[r2SCAN meta-GGA] tetragonal Hf2ZrGa2 in P4/mbm: net spin moment = 0.00 Bohr magnetons per atom
[r2SCAN+rVV10 shifted to the HSE06 gap] trigonal CaSn2Se3 in P-3m1: computed absorption onset energy minus bandgap = 0.56 eV, optical absorption edge at 10 μm⁻¹ (direct transitions only) = 1.98 eV, α_direct at λ = 589 nm = 15 per μm, ideal solar cell efficiency for a 0.5 μm thick absorber with direct absorption only = 15.2 %
[r2SCAN meta-GGA] tetragonal Ba2Ag3Ga4Al in P-4m2: hyperbolic spectral bandwidth Δ(ħω) = 0.00 eV, avg. Im ε_inter for λ from 800 to 2500 nm = 36
[r2SCAN+rVV10 shifted to the HSE06 gap] tetragonal NbOF3 in P4_2/mnm: optical absorption edge at 1 μm⁻¹ (direct transitions only) = 5.12 eV, computed absorption onset energy minus bandgap = 0.23 eV, optical absorption edge at 10 μm⁻¹ (direct transitions only) = 5.15 eV, α_direct at λ = 589 nm = 0.00 per μm, ideal solar cell efficiency for a 0.5 μm thick absorber with direct absorption only = 0.0 %
[r2SCAN+rVV10] monoclinic Sr6SbP2I3 in C2/m: Bader partial charge averaged over Sr sites = 1.45 e, Bader partial charge averaged over Sb sites = -1.98 e, Bader partial charge averaged over P sites = -2.06 e, Bader partial charge averaged over I sites = -0.86 e
[r2SCAN+U] monoclinic Mn2Si(P2O7)2 in C2/c: bulk-to-shear modulus ratio = 1.45, P-wave velocity V_P = 6.13 km/s, shear sound velocity = 3.67 km/s, average sound speed v_avg = 4.06 km/s, θ_Debye = 521 K, theoretical minimum κ_L = 1.4 W m-1 K-1
[r2SCAN meta-GGA] rhombohedral Nb3V3Ir2 in R32, 193Ir Mössbauer spectrum: Ir IS vs. Ir metal = 1.99 mm/s
[r2SCAN meta-GGA] orthorhombic YUS3 in Pnma: unsigned on-site spin magnetic moment (U, w/ SOC) = 2.36 μ_B
[r2SCAN meta-GGA] orthorhombic TiIrAu in Cmcm, 193Ir Mössbauer spectrum: Ir IS vs. Ir metal = 0.84 mm/s
[r2SCAN meta-GGA] Ba2Pd4ZnAs3 in P-4m2: number of electrons in occupied 4s states per As atom = 1.7, occupied As 4s band center relative to the Fermi level = -11.15 eV, number of electrons in occupied 4p states per As atom = 4.0, occupied As 4p band center relative to the Fermi level = -3.25 eV
[r2SCAN meta-GGA] orthorhombic ZrPdGe in Pnma: average Bader volume of Zr = 14.4 Å^3, average Bader volume of Pd = 18.6 Å^3, average Bader volume of Ge = 18.4 Å^3
[r2SCAN+rVV10] monoclinic BaSn6Bi2 in C2/m (remark: metallic, and in good metals electrons carry most of the heat): bulk-to-shear modulus ratio = 2.23, P-wave velocity V_P = 2.72 km/s, shear sound velocity = 1.44 km/s, average sound speed v_avg = 1.61 km/s, θ_Debye = 152 K, theoretical minimum κ_L = 0.31 W m-1 K-1
[HSE06 hybrid DFT] orthorhombic KHCO2 in Cmcm: computed minimum direct band gap = 6.13 eV, computed electronic band gap E_g with SOC included = 6.13 eV
[r2SCAN meta-GGA] hexagonal Mg2NbB6 in P6/mmm: optical dielectric constant (real part, 633 nm) = 9.3, imaginary relative permittivity (2nk) at 633 nm = 4.0
[r2SCAN+rVV10] monoclinic C13H13N3OS in P2_1: electron DOS mass m_de = 14 m_0, effective density of states in the conduction band at 300 K = 1.4e+21 cm⁻³, splitting between the lowest and second-lowest conduction bands = 0.00 eV, m_h = 5.4 m_0, valence-band density-of-states effective mass = 5.3 m_0, effective density of states in the valence band at 300 K = 3e+20 cm⁻³
[r2SCAN+rVV10] orthorhombic CsZnScS3 in Cmcm: E_form = -1.70 eV atom⁻¹
[r2SCAN meta-GGA] monoclinic Ca2Au2In3Ga in Cm: bulk modulus B_0 = 66 GPa
[r2SCAN meta-GGA] cubic PdCuP in F-43m: computed bandgap = 0.00 eV
[r2SCAN + spin-orbit coupling] SrCaAsBr in R3m: valence-band spin splitting Δ_v = 0.00 meV, conduction-band spin splitting Δ_c = 0.00 meV
[r2SCAN meta-GGA] tetragonal Ti3Mn in P4/mmm: titanium 3d density of states at the Fermi energy per eV per titanium atom = 0.76, manganese 3d density of states at the Fermi energy per eV per manganese atom = 0.45
[r2SCAN meta-GGA] tetragonal Fe2Co in I4/mmm: second-order elastic constant C11 = 294 GPa, second-order elastic constant C12 = 153 GPa, second-order elastic constant C13 = 148 GPa, second-order elastic constant C33 = 279 GPa, second-order elastic constant C44 = 137 GPa, second-order elastic constant C66 = 143 GPa
[r2SCAN+rVV10] trigonal C6H18ClN3O7S in P31c: m_e* = 0.54 m_0
[r2SCAN meta-GGA] orthorhombic Mg6Pd2In in Immm: perceptual lightness L* = 91, color coordinate a* = 0.00, b* coordinate in CIELAB colour space = 3, metric chroma C*_ab = 3
[r2SCAN+rVV10] monoclinic Ag2CdGeTe2Se2 in C2: Bader partial charge averaged over Ag sites = 0.23 e, Bader partial charge averaged over Cd sites = 0.71 e, Bader partial charge averaged over Ge sites = 0.75 e, Bader partial charge averaged over Te sites = -0.33 e, Bader partial charge averaged over Se sites = -0.63 e
[r2SCAN meta-GGA] YScRh in Pnma: electric field gradient V_zz at Y = -1.82 ×10²¹ V/m², EFG asymmetry parameter η at the Y site = 0.35, electric field gradient V_zz at Sc = 0.95 ×10²¹ V/m², EFG asymmetry parameter η at the Sc site = 0.03, Sc NQCC (absolute value) = 5.04 MHz, highest zero-field quadrupole resonance frequency of the Sc nuclei = 1.08 MHz
[r2SCAN meta-GGA] La5YMg6 in Cmmm: DOS at E_F = 1.00 per eV per atom
[r2SCAN meta-GGA] orthorhombic TiCoSi in Pnma: plasma frequency = 1.64 eV, RMS Fermi velocity = 1.71 ×10⁵ m/s, resistivity–mean free path product (ρλ) = 33.4 ×10⁻¹⁶ Ω m², ħω_p,min = 1.57 eV, ω_p,max = 1.68 eV, ρλ along the most favorable axis = 31.6 ×10⁻¹⁶ Ω m²
[r2SCAN meta-GGA] orthorhombic Sc3MoC3 in Cmcm: Mo–C nearest-neighbor distance = 1.91 Å, Sc–C nearest-neighbor distance = 2.28 Å
[r2SCAN+U] AgMnO3 in Im-3: R at λ = 450 nm = 32 %, R at λ = 550 nm = 29 %, R at λ = 633 nm = 26 %, R at λ = 650 nm = 26 %
[r2SCAN meta-GGA] monoclinic La3Co2Sn3 in C2/m, 119Sn Mössbauer spectrum: mean IS (vs. CaSnO3 or SnO2) = 1.93 mm/s
[r2SCAN meta-GGA] monoclinic Sc8RhPd2 in C2/m: absorptive part of the interband relative permittivity at 3 eV = 10, absorptive part of the interband relative permittivity at 5 eV = 8.2
[r2SCAN+rVV10] triclinic C15H18ClNO in P-1: electric field gradient V_zz at O = -23.4 ×10²¹ V/m², EFG asymmetry parameter η at the O site = 0.84, O NQCC (absolute value) = 14.5 MHz, highest zero-field quadrupole resonance frequency of the O nuclei = 3.93 MHz, electric field gradient V_zz at N = -13.7 ×10²¹ V/m², EFG asymmetry parameter η at the N site = 0.68